First-principles data

Formula, Space group, Theory, g(E_F) [per eV per atom]
BaRhGa₂, Cmcm, r2SCAN, 0.51
Ru₃Rh, Pmmn, r2SCAN, 0.88
Cu₂ZrTe₂Se, C2/m, r2SCAN, 0.025
Cu₃S₂, Cm, r2SCAN, 0.49
SrRu₂As₂, I4/mmm, r2SCAN, 0.33
CrMnRuSn, F4̄3m, r2SCAN, 0.39
La4Ru2Zn3, C2/m, r2SCAN, 0.71
Y2PdGe3, Fmmm, r2SCAN, 0.44
Ag₃MnCl₇, Cm, r2SCAN+U+rVV10, 0.43
Nb₉Mo₇, Pm3̄m, r2SCAN, 0.61
CaCu₂Ga, R3̄m, r2SCAN, 0.38
Cu₃ZnGe, R3̄m, r2SCAN, 0.24
Ce₆AmO₁₂, R3̄, r2SCAN+U, 1.16
Zr₂MnZn₃, R3̄m, r2SCAN, 0.83
Er2CoAl3, P63/mmc, r2SCAN, 0.47
Sr2Cu6P3, P-62m, r2SCAN, 0.19